Rh3Ga4 (space group R-3m), neutral Rh monovacancy (11-fold site), 28-atom cell, Rh-rich by r2SCAN+SOC => E_f 1.4 eV
Sr2CaCu2 (space group P4/mbm), neutral Ca vacancy, 30-atom cell, from the pure elements by PET-OMat-S (machine-learned potential) => E_f 0.6 eV
Cd2Zn2STe3 (space group Pm), neutral Te-on-Cd antisite (next to 1 S and 3 Te), 32-atom cell, from the pure elements by mBEEF (remark: doubtful: it includes the strain energy of another functional's geometry) => E_f 3.1 eV
Zr3Mn8Ga (space group P3m1), neutral Zr vacancy (next to 12 Mn and 4 Zr), 36-atom cell, from the pure elements by HSE (remark: doubtful: it includes the strain energy of another functional's geometry) => E_f -3.0 eV
TaCo2Cu (space group P4/mmm), neutral Cu antisite on the Co site, 32-atom cell, from the pure elements by r²SCAN => E_f 1.1 eV
1T-CrTe2, neutral interstitial H, 27-atom cell, Cr-rich by rev-vdW-DF2 => E_f 0.7 eV
Ga5AlN6 (space group Pm), neutral Ga monovacancy (site 5 of 5), 24-atom cell, from the pure elements by r²SCAN => E_f 7.1 eV
La4PdSn3 (space group Pmm2), neutral Sn antisite on the La site (next to 2 La, 2 Pd and 5 Sn), 32-atom cell, from the pure elements by PET-OMAD-S (machine-learned potential) => E_f 1.4 eV